B3LYP-D4/C-PCM predicts that the initial intermediate in aqueous-phase Si–O bond breaking by H₃PO₄ in the Si(OH)₃–OSiH₃ cluster model of SiO₂ (2 further explicit waters, etchant at 1 mol/L, associative path; at this point: adduct) has a Si-O bond distance (bond to the leaving group) of 1.710 Å.